DFT results

crystal	space group	system	method	remark	true compressive stress (at 20% compressive strain) [GPa]
TaN	P-6m2	WC-type structure, in compression along [0001], other stresses relaxed	DFT-PBEsol	past the first instability in r2SCAN	265.2